Simulation summary

When hexagonal tungsten silicide (-1% uniaxial strain along [0001]) is calculated with DFT-r2SCAN, the mean transverse strain is 0.284 %.